With DFT (PBEsol), we obtain for Pt at the Ir position (Pt$_\text{Ir}$) in IrNi$_{3}$ intermetallic (P4/mmm, #123) (1 in 8) a mean density of states in a window of roughly ±0.4 eV centred on E$_{F}$ of 1.669 states/eV per atom, a spin polarisation in the vicinity of the Fermi level of -19.00 %, a cell spin magnetic moment of 8.989 μB and a highest spin moment of any atom of 0.588 μB.

Calculations on Si substituting for As in Ga6N2P3As (P3m1) (1 in 4) with r2SCAN meta-GGA (remark: doubtful: the moment doesn't fit the electron count, so bands are partly filled on this k-mesh) yield a theoretical occupied-unoccupied gap of 0.000 eV.

With HSE06 hybrid DFT, we obtain for a (100) slab of NiAl$_{2}$ intermetallic (about 8 Å thick ({100} on the underlying tetragonal axes)) a mean density of states in a window of roughly ±0.2 eV centred on E$_{F}$ of 0.191 states/eV per atom.

With HSE06+D3(BJ), we obtain for a 2D slab of TaFeTe$_{2}$ (tantalum iron telluride) (P3m1, #156) (1 layer) (remark: doubtful: the cells may be in different spin or electronic states, so their differences needn't come from the stated change) an E$_{vac}$ − E$_{VBM}$ of 4.43 eV.

In the lab, KMnCl3 (orthorhombic, Pnma) shows an ordered moment of 3.78 μB (for Mn, 1.4 K). With WC, we obtain for potassium manganese chloride (KMnCl$_{3}$) (P4/mbm, #127) (remark: not the ground state) a highest spin moment of any atom of 4.356 μB.

Calculations on a neutral vacant Nb site (Vac$_\text{Nb}$) (14-fold site) in Nb$_{3}$Mo$_{2}$ intermetallic (I4/mmm, #139) (25-atom cell) with HSE12 yield a mean density of states in a window of roughly ±0.4 eV centred on E$_{F}$ of 0.655 states/eV per atom.

With DFT (PBEsol), we obtain for the (110) surface of D4-ordered silver antimony telluride (6.0 Å film) an E$_{vac}$ − E$_{VBM}$ of 4.16 eV.

Calculations on a 2D slab of Ge$_{2}$AlTaO$_{6}$ (R3, #146) (2 layers) with r²SCAN+rVV10 yield an energy of cleavage of 0.27 J m⁻².

With r²SCAN+D3(BJ)-ATM, we obtain for a neutral vacant Te site (Vac$_\text{Te}$) (4-fold site) in digallium pentatelluride (Ga$_{2}$Te$_{5}$) (C2/m, #12) (35-atom cell, Te-rich) an E$_{f}$ of 1.62 eV.

Calculations on P substituting for O in KTaO3 (Pm-3m) (1 in 24) with HSE06 hybrid DFT yield a theoretical occupied-unoccupied gap of 1.115 eV, a cell spin magnetic moment of 1 μB and a highest spin moment of any atom of 0.505 μB.

Calculations on Ba4PdCuZn2 (P-6m2) with HSE06 hybrid DFT yield a mean density of states in a window of roughly ±0.2 eV centred on E$_{F}$ of 0.699 states/eV per atom.

Calculations on Cr at the Si position (Cr$_\text{Si}$) in diiron silicide (Fe$_{2}$Si) (P$\bar{3}$m1, #164) (1 in 12) with DFT (PBEsol) (remark: doubtful) yield an a of 3.885 Å, a c lattice constant of 4.778 Å, an average distance from the dopant site to its 8 nearest neighbors of 2.416 Å and a volumetric strain based on volume per atom of 0.158 %.

Calculations on B at the O position (B$_\text{O}$) in La$_{2}$BiO$_{2}$ (lanthanum bismuth oxide) (I4/mmm, #139) (10% B) with r2SCAN meta-GGA yield a c lattice constant of 13.57 Å, an average distance from the dopant site to its 4 nearest neighbors of 2.526 Å and a volumetric strain based on volume per atom of -0.218 %.

Calculations on the (110) surface of TaNb$_{4}$Mo$_{5}$ intermetallic (P4/mmm, #123) (4.5 Å film) with r2SCAN meta-GGA yield an electron work function of 4.44 eV.

Calculations on a neutral vacant Rb site (Vac$_\text{Rb}$) in Rb$_{2}$RhF$_{6}$ (rubidium rhodium fluoride) (P$\bar{3}$m1, #164) (27-atom cell, from the pure elements) with r²SCAN+rVV10 yield an E$_{f}$ of 5.98 eV.

With DFT (PBEsol), we obtain for Sr at the Ca position (Sr$_\text{Ca}$) in Ca$_{2}$IrSn$_{8}$ intermetallic (P4/mmm, #123) (1 in 8) a mean density of states in a window of roughly ±0.4 eV centred on E$_{F}$ of 0.397 states/eV per atom.